{"formula": "ordered HgSe0.75S0.25", "sg": "P-43m, #215", "xc": "Stillinger-Weber (force field)", "mixing energy relative to HgSe and HgS in the F-43m structure [meV per atom]": 2.590}